DFT results

At the r²SCAN level, Y$_2$MgS$_4$ (space group Pnma) shows an optical dielectric constant calculated with r2SCAN of 4.99.
According to r²SCAN, ZnInAlO$_4$ (space group Cmcm) has an optical dielectric constant calculated with r2SCAN of 3.68.
According to r²SCAN, K$_4$Bi$_2$O$_5$ (space group P-1) has an optical dielectric constant calculated with r2SCAN of 3.32.
At the r²SCAN level, YIn(BO$_3$)$_2$ (space group R-3) shows an optical dielectric constant calculated with r2SCAN of 3.30.
At the r²SCAN level, Ca12Bi7Ge12SbO48 (space group R-3) shows an optical dielectric constant calculated with r2SCAN of 4.13.
At the r²SCAN level, Bi3TaO7 (space group C2221) shows an optical dielectric constant calculated with r2SCAN of 6.01.
According to r²SCAN, Na$_2$BaSi$_2$O$_6$ (space group P2$_1$) has an optical dielectric constant calculated with r2SCAN of 2.61.
According to r²SCAN, GeSi$_2$O$_6$ (space group C2) has an optical dielectric constant calculated with r2SCAN of 2.54.
According to r²SCAN, Bi3InSe6 (space group Pm) has an optical dielectric constant calculated with r2SCAN of 13.63.
At the r²SCAN level, SrPb3O4 (space group P-62c) shows an optical dielectric constant calculated with r2SCAN of 5.48.
At the r²SCAN level, chalcopyrite CuBS$_2$ shows an optical dielectric constant calculated with r2SCAN of 7.78.
At the r²SCAN level, Ag2CdSnTe2Se2 (space group C2) shows an optical dielectric constant calculated with r2SCAN of 10.73.
According to r²SCAN, schiavinatoite (NbBO$_4$) has an optical dielectric constant calculated with r2SCAN of 5.47.
At the r²SCAN level, NaSrBO$_3$ (space group P2$_1$/c) shows an optical dielectric constant calculated with r2SCAN of 2.80.
At the r²SCAN level, CaF2 (space group Fm-3m) shows an optical dielectric constant calculated with r2SCAN of 2.20. In the lab, it shows an electronic permittivity of 2.045 (fluorite).
According to r²SCAN, La$_2$Si$_3$O$_9$ (space group P6$_3$/m) has an optical dielectric constant calculated with r2SCAN of 2.98.